Calculations on a thin film exposing the (10-11) face of BaFe2H6 (approximately 9 Å thick, indexed in the ordered unit cell, with Cl on the outermost H sites) with vdW-DF-cx (remark: doubtful: the cells may differ in a second way, such as a distortion that only some of them made, so their differences needn't come from the stated change) yield a D(E) averaged from about 0.2 eV below to about 0.2 eV above EF of 0.449 states/eV per atom, a DOS spin polarization near EF of -66.67 % and a maximum atom-resolved spin moment of 2.536 Bohr magnetons.

With SOGGA, we obtain for tetragonal BaCuNiP4 in I-4m2, No. 119 a D(E) averaged from about 0.4 eV below to about 0.4 eV above EF of 0.240 states/eV per atom and an alloy formation enthalpy from the I4/mmm parent compounds BaNi2P4 and BaCu2P4 of -15.45 meV/atom.

With PBEsol, we obtain for a tin-on-tantalum substitution in D022 TaPd3 (20% Sn doping) a D(E) averaged from about 0.4 eV below to about 0.4 eV above EF of 0.411 states/eV per atom.

Calculations on the monoclinic CsZnI3 (110) surface in C2/m, No. 12 (8.2 Å thick film) with r2SCAN yield an E_vac − E_VBM of 6.13 eV.

With HSE06, we obtain for the cubic Pd6Ag2B (111) surface in Fm-3m, No. 225 (13.9 Å thick film) a vacuum work function of 4.74 eV.

With r2SCAN, we obtain for a sulfur-on-selenium substitution (site 1 of 3) in monoclinic La6BiSe5 in C2/m, No. 12 (substitution level 1/15) a substitutional energy of -0.32 eV.

With r2SCAN, we obtain for hexagonal Ti6CuAlGa in P-6, No. 174 an E_form of -0.26 eV per atom.

Calculations on gold at a substitutional site in alpha-titanium in P6_3/mmc, No. 194 (substitution level 1/36) with PBEsol yield a D(E) averaged from about 0.4 eV below to about 0.4 eV above EF of 1.290 states/eV per atom.

Calculations on tetragonal RhPt2Cu4Ni in I4/mmm, No. 139 with r2SCAN yield an atomic volume of 12.7 Å3/atom.

Calculations on neutral interstitial cobalt in trigonal CoNiCuAl2 in P3m1, No. 156 (30-atom cell, μi = μi(pure element)) with r²SCAN-L yield an E_form of -1.18 eV.

With r2SCAN, we obtain for the trigonal tristrontium dibismuthide (11-20) surface in P-3m1, No. 164 (8.4 Å thick film) an electron affinity of 2.97 eV.

With HISS, we obtain for PtPd6Cu in P4/mmm a D(E) averaged from about 0.4 eV below to about 0.4 eV above EF of 0.944 states/eV per atom.

With r2SCAN, we obtain for a carbon-on-phosphorus substitution (next to 1 Al and 3 Ga) in trigonal Ga2Al2NP3 in P3m1, No. 156 (16.7% C doping) a unit cell dimension a of 3.556 angstrom, a unit-cell edge length c of 12.13 angstrom, an average bond length at the dopant site (4 nearest neighbors) of 2.072 angstrom and a change in average atomic volume of -6.558 %.

With r2SCAN, we obtain for a selenium-on-antimony substitution in monoclinic In2Ga2P3Sb in Pm, No. 6 (substitution level 1/4) (remark: doubtful) a substitutional energy of -1.21 eV.

Calculations on the (010) surface of Sn2STe in Pmc21 (9.2 Å film) with HISS (remark: doubtful: it includes the strain energy of another functional's geometry) yield a γ_surf of 0.21 J/m2.

Calculations on a barium-on-strontium substitution (next to 4 Ag and 3 Ga) in monoclinic Sr2AgGa in P2_1/m, No. 11 (substitution level 1/16) with HSE06 yield a substitutional energy of 0.03 eV.

Measurements on bulk TlGaSe2 (C2/c) find a band gap of 1.93 eV (indirect). Calculations on the tetragonal thallium gallium selenide (100) surface in I4/mcm, No. 140 (4.0 Å thick film) with PBEsol yield a calculated VBM–CBM gap of 0.94 eV.

Calculations on Sr2ScBiO6 in R-3 with SevenNet-0 (machine-learned potential) yield an E_form of -2.46 eV per atom.

Calculations on tetragonal hafnium silicon telluride in P4/nmm, No. 129 with LDA yield a calculated VBM–CBM gap of 0.00 eV.

Calculations on neutral interstitial sulfur in rhombohedral Sc8C3NS3 in R-3m, No. 166 (30 atoms per supercell) with r2SCAN yield a D(E) averaged from about 0.4 eV below to about 0.4 eV above EF of 0.223 states/eV per atom.

With SevenNet-l3i5 (machine-learned potential), we obtain for tetragonal Ru4NiPt3Al8 in I4/mmm, No. 139 a transverse elastic wave velocity in the polycrystal of 2.076 km/s and a Debye temperature from elastic wave velocities of 292.4 K.

Calculations on La8P4S3 in C2/m with PET-OMat-S (machine-learned potential) yield an E_form of -1.75 eV per atom.

With r2SCAN, we obtain for the orthorhombic CaMnOS (100) surface in Cmc2_1, No. 36 (7.5 Å thick film) (remark: not the ground state; doubtful: the cells may differ in a second way, such as a distortion that only some of them made, so their differences needn't come from the stated change) an E_vac − E_VBM of 3.81 eV.

With LDA, we obtain for a (101) film of NbIr (about 9 Å thick) a D(E) averaged from about 0.2 eV below to about 0.2 eV above EF of 0.882 states/eV per atom.